Simulation summary

* TiCl3 (titanium chloride) [No. 12], double counting: following, kelvin: 600: PBEsol+DMFT at 600 K smaller of the magnetic-ion shares of the valence and conduction band edge states in DMFT, taken as 0 when no gap exists or a wide band sets it 87 %
* Mn3Al intermetallic [No. 4], double counting: fixed, kelvin: 600: PBEsol+DMFT at 600 K with a fixed double counting smaller of the magnetic-ion shares of the valence and conduction band edge states in DMFT, taken as 0 when no gap exists or a wide band sets it 0.0 %